## Zn at the Σ5 (210)[001] symmetric tilt grain boundary in bcc Mo, substituting for Mo, 1.13 solute atoms per nm²
r2SCAN results
shortest Zn-Mo contact: 2.53 Å
Bader charge on the zinc solute: -0.39 e
GB expansion along the plane normal, referenced to the clean GB: -0.02 Å